Computed values

Task: estimate the HSE result for Tl2Mn2O7 (Fd-3m).
Answer: calculated least direct gap 1.79 eV

Task: estimate the r²SCAN result for Ni2HTeO6 (P1).
Answer: density 5.17 g/cm³, energy above competing phases 65 meV/atom and cohesive energy 4.13 eV/atom

Q: What does r²SCAN give for Hf3Zr(10-12) (P-6m2)?
A: The surface energy is 1.90 J/m2.

Q: What does r²SCAN give for Ca26MgF54 (Fm-3m)?
A: The volume is 13.2 Å³/atom.

Task: estimate the r²SCAN result for Zr19C18O (R-3).
Answer: formation energy -1.13 eV/atom

Task: estimate the r²SCAN+rVV10 result for LiCdInSe3(010) (Cm).
Answer: ionization energy 6.10 eV

Task: estimate the r²SCAN+rVV10 result for SrCa2Sc6O12 (P-3).
Answer: formation energy -3.72 eV/atom

Task: estimate the r²SCAN+rVV10 result for the H interstitial in Cs5Bi4 (C2/m).
Answer: binding energy of one added H atom -0.20 eV, volume that one added H atom takes up 14.6 Å³ and change of the cell's net moment with one H atom added 0.65 μB

Task: estimate the a learned potential, on slabs that it relaxed and DFT didn't result for K2NaGaAs2 (Ibam).
Answer: mean surface energy of the equilibrium shape, from slabs that a learned potential relaxed and DFT didn't 0.36 J/m², share of the equilibrium shape on its main form of face, from slabs that a learned potential relaxed and DFT didn't 51 %, flatness of the equilibrium shape, from slabs that a learned potential relaxed and DFT didn't 1.793, elongation of the equilibrium shape, from slabs that a learned potential relaxed and DFT didn't 1.05 and sphericity of the equilibrium shape, from slabs that a learned potential relaxed and DFT didn't 0.87

Q: What does r²SCAN+rVV10 give for Ta2VS6 (Cm)?
A: The shear modulus is 31 GPa and the Young's modulus is 77 GPa.

Task: estimate the r²SCAN result for Sc4TlS2 (Cmcm).
Answer: density 5.16 g/cm³, energy above competing phases -3 meV/atom, cohesive energy 4.83 eV/atom and states at Fermi level 0.64 per eV per atom

Task: estimate the r²SCAN result for LaCo2GeN (Cmcm).
Answer: density 7.69 g/cm³, energy above competing phases 57 meV/atom, cohesive energy 5.03 eV/atom and states at Fermi level 0.50 per eV per atom

Task: estimate the the study of doping limits (r²SCAN, against HSE06's band edges) result for ScGa(BO3)2 (R-3).
Answer: p-type doping limit above the valence-band top 1.05 eV

Q: What does r²SCAN give for AlB2-type hafnium diboride(10-11)?
A: The adsorption energy of F by r2SCAN is -1.609 eV.

Task: estimate the r²SCAN result for Zn3SeS2 (Cc).
Answer: density 4.56 g/cm³, energy above competing phases 6 meV/atom and cohesive energy 3.06 eV/atom

Task: estimate the r²SCAN result for Co2BeSi (Fm-3m).
Answer: largest atomic moment 0.39 μB, magnetisation 0.00 T, size of the spin polarisation at Fermi level 0.00 % and lead of parallel spins over the best other order -10 meV per magnetic atom